HfTiO4 (Pmmm) by DFT (PBEsol) -> direction-averaged hole mass mh (harmonic mean) 2.192 mₑ
AgGaSeTe (Cc), (001) biaxial strain, ε = -1.2% by DFT (PBEsol) (remark: doubtful: the gap is so narrow that the bands may be inverted) -> direction-averaged hole mass mh (harmonic mean) 0.080 mₑ
Y3InAlN5 (Cm) by DFT (r2SCAN) -> direction-averaged hole mass mh (harmonic mean) 0.631 mₑ
LaYAl2O6 (Imm2) by DFT (PBE) (remark: doubtful) -> direction-averaged hole mass mh (harmonic mean) 1.025 mₑ
TiPt2S2Se4, 2D sheet by DFT (PBEsol) -> direction-averaged hole mass mh (harmonic mean) 0.337 mₑ
Sc2AlGa3N6 (P2/m) by DFT (r2SCAN) (remark: doubtful) -> direction-averaged hole mass mh (harmonic mean) 0.622 mₑ
4H-ZnS (P63mc) by DFT-LDA -> direction-averaged hole mass mh (harmonic mean) 0.377 mₑ; vs measured: ZnS (phase not stated): hole mass 0.58 m_e (300 K, zincblende and wurtzite not distinguished)
MoS2, sheet by DFT (PBE) (remark: doubtful) -> direction-averaged hole mass mh (harmonic mean) 3.111 mₑ
V2MoO8, sheet, +1% uniaxial strain along a shortest lattice vector by DFT (PBE) -> direction-averaged hole mass mh (harmonic mean) 5.393 mₑ, E_strained − E_unstrained 0.518 meV/atom, uniaxial membrane stress (negative in compression) 0.546 N/m
ordered Ba0.5Sr0.5Hf0.5Ti0.5O3 (Pmm2) by DFT (r2SCAN) (remark: doubtful) -> direction-averaged hole mass mh (harmonic mean) 1.290 mₑ
ordered Ge1.5Si1.5N4 (Cc) by DFT (r2SCAN) (remark: doubtful) -> direction-averaged hole mass mh (harmonic mean) 1.505 mₑ
Na2Be3S4 (P-6m2), +2.4% biaxial strain in the (0001) plane by DFT (PBEsol) (remark: doubtful) -> direction-averaged hole mass mh (harmonic mean) 0.783 mₑ